Computed values

When a C atom (in C8H22HfN3; bonded to 2 H, N and C; one of 4 alike) of the adsorbed product of the step O-Hf(NEt2)3* + NH3 → O-Hf(NH2)(NEt2)2* + HNEt2 (earlier: Hf(NEt2)4 binds at O-H and loses NEt2 as HNEt2) on α-cristobalite SiO2(101) surface with 4.9 single silanol groups per nm² (0.61 nm⁻² coverage) is calculated with HSE06 ΔSCF on r²SCAN+rVV10 geometries (remark: not checked against measurements; the product may have lower forms), the core-level C 1s binding-energy shift (relative to C bonded to 2 H, N and C in gaseous Hf(NEt2)4) is 0.13 eV.